Calculated properties

Compound & Symmetry & System & Functional & Remark & Result \\
\hline
GeSi$_{15}$ & R3 & phosphorus-on-silicon substitution (site 5 of 7), site fraction 1/30 & r2SCAN+SOC & - & density of states within about 0.4 eV of the Fermi level 0.181 states/eV per atom \\
D019 SnTi$_3$ & P6$_3$/mmc & platinum-on-tin substitution, doped with 16.7% platinum & MS0 & doubtful: the average over energy may be far from the value at the Fermi level itself, and can even change the other way & density of states within about 0.4 eV of the Fermi level 1.100 states/eV per atom \\
SnNi$_4$U & F$\bar{4}$3m & - & LDA & - & density of states within about 0.4 eV of the Fermi level 1.925 states/eV per atom; largest spin moment on one atom 0.002 μB \\
Sn$_4$Cu$_3$AgNi$_8$ & P4/mmm & gallium-on-tin substitution (next to 4 Ag, 2 Cu and 8 Ni), site fraction 1/8 & r2SCAN+SOC & - & density of states within about 0.4 eV of the Fermi level 0.552 states/eV per atom \\